YFe2O (Imma), -0.5% uniaxial strain along [010] / DFT-PBEsol / density of states within about 0.2 eV of the Fermi level 0.549 states/eV per atom / spin polarisation near the Fermi level -44.42 % / largest spin moment on one atom 0.978 μB / energy relative to the unstrained cell 0.413 meV/atom / uniaxial stress, positive in tension -1.943 GPa
orthorhombic SnTi3 / optB86b-vdW / density of states within about 0.2 eV of the Fermi level 0.983 states/eV per atom
Mn2Ge (P63/mmc), spins alternating (11-20) planes / DFT-PBEsol / density 8.285 g/cm³ / mean distance to the nearest neighbour 2.399 Å
TiSn3SSe7 (P3m1) / rVV10 / formation energy -0.49 eV/atom
Mn2B (I4/mcm), at 6 GPa / SCAN / density of states within about 0.2 eV of the Fermi level 0.754 states/eV per atom
Cs2LiNF6 (Fm-3m) / DFT-PBEsol (remark: without LO-TO splitting) / highest zone-center phonon 453 cm-1
NbLa2LiO6 (P21/c), -0.5% uniaxial strain along [001] / DFT-r2SCAN / volume 12.8 Å³/atom
CV2 (P-3m1), -2.4% uniaxial strain along [0001] / rMS-RPBEl / density of states within about 0.2 eV of the Fermi level 0.462 states/eV per atom / mean Fermi velocity 2.339 10⁵ m/s
MoPdO4 (P2/c) / DFT (LDA) / density of states within about 0.4 eV of the Fermi level 0.460 states/eV per atom
Nb2Zr2CN (P3m1) / DFT-HSE06 / calculated band gap 0.00 eV
SnCl2 (P63mc) / rVV10 / density 3.535 g/cm³ / mean distance to the nearest neighbour 2.898 Å / lattice constant a 4.333 Å / lattice constant c 10.96 Å / mean distance from the Sn site to its 4 nearest neighbours 2.897 Å [expt.: SnCl2 (Pnma): density 3.95 g/cm³ (given as specific gravity)]
AgCaSb (P-6m2) / DFT-PBEsol / formation energy -0.67 eV/atom
In3PdIrTi3 (P-6) / DFT-HSE06 / calculated band gap 0.00 eV
Ag4S3 (I41/amd) / PET-OMat-S (machine-learned potential) / lowest optical phonon at the zone centre (negative if imaginary) -25.59 cm⁻¹
HfCu2Cs2Se4 (P2), C222 order with 100% unlike pairs / DFT-HSE06 / calculated band gap 2.82 eV
TiCu2F6 (P-31m) / DFT-PBEsol (remark: doubtful) / mean electronic relative permittivity 8.447 / long-wavelength refractive index (mean over directions) 2.906